DFT results

1. Zr2TiPt2Ni (P21/m): r²SCAN (remark: doubtful: the cell and its end members may not have kept one structure) energy of mixing ΔE_mix (reference states: Ti3Pt2Ni and Zr3Pt2Ni, both in space group P21/m) 17.58 meV/atom